Simulation summary

NbCrNi₆ (Pmm2, No. 25) was studied in r2SCAN, where its PDOS(EF) of niobium 4d orbitals per eV per atom of Nb equals 0.43, its PDOS(EF) of chromium 3d orbitals per eV per atom of Cr equals 1.11 and its PDOS(EF) of nickel 3d orbitals per eV per atom of Ni equals 0.57.
Within r2SCAN+rVV10, Sr₈InBi₅ (I-4, No. 82) is found to have a PDOS(EF) of strontium 4d orbitals per eV per atom of Sr of 0.17, a PDOS(EF) of indium 5s orbitals per eV per atom of In of 0.004, a PDOS(EF) of indium 5p orbitals per eV per atom of In of 1.36, a PDOS(EF) of bismuth 6s orbitals per eV per atom of Bi of 0.003 and a PDOS(EF) of bismuth 6p orbitals per eV per atom of Bi of 0.33.